DFT results

When NbAg<sub>2</sub> in Immm is calculated with vdW-DF2 (remark: doubtful), the Fermi velocity averaged over the Fermi surface is 3.057 10⁵ m/s.